Computed values

Within r2SCAN, a 2D form of ordered TiS0.5Se1.5 (-0.75% uniaxial strain in its plane, at right angles to a shortest lattice vector) is found to have an electron work function of 5.4 eV.
FeCo2Ni (P4/mmm) (+3.6% biaxial strain in the (001) plane, other dimensions held) was studied in EAM (force field), where its elastic strain energy equals 27.36 meV/atom and its mean biaxial stress (tension positive) equals 9.901 GPa.
LuCoIn4 (#10) was studied in PBE, where its maximum site-projected spin moment equals 0.690 μ_B.
GaInAsN (#156) was studied in LDA, where its DOS within ~0.2 eV of EF equals 0.340 states/eV per atom and its mean magnitude of the group velocity on the Fermi surface equals 4.636 10⁵ m/s.